With LAK on r2SCAN geometries, we obtain for a Ga atom (bonded to 4 O; 2.71 Å from the defect) at an O vacancy holding two H (charge 0; as two H on metals; the missing O was bonded to 1 In, 1 Ga and 1 Zn; nearest metals Zn at 2.6 Å, In at 2.6 Å, Ga at 2.7 Å, Zn at 2.9 Å and Zn at 3.2 Å) in amorphous InGaZnO4 of low density (5.53 g/cm³) (remark: such values missed their lab check; a learned potential made the glass) a ⁷¹Ga C_Q of 23.6 MHz.
With r²SCAN, we obtain for a Ga atom (bonded to 4 O; 3.54 Å from the defect) at an O vacancy holding one H (charge +1; as H on metal; the missing O was bonded to 3 Ga; nearest metals Ga at 1.7 Å, Ga at 1.8 Å, Ga at 2.2 Å, Ga at 3.5 Å and Ga at 3.5 Å) in amorphous Ga-Zn oxide (Ga:Zn = 5:1) (remark: such values missed their lab check; a learned potential made the glass) a ⁷¹Ga C_Q of -19.1 MHz and an EFG tensor asymmetry of 0.61.
Calculations on a Ga atom (bonded to 5 O; 2.92 Å from the defect) at interstitial H (charge +1; as a hydroxyl; nearest metals Ga at 2.3 Å, Ga at 2.6 Å, Ga at 2.7 Å, Ga at 2.8 Å and Ga at 2.9 Å) in a-Ga₂O₃ with LAK on r2SCAN geometries (remark: such values missed their lab check; a learned potential made the glass; includes a lasting rearrangement of the glass) yield a ⁷¹Ga C_Q of 19.5 MHz.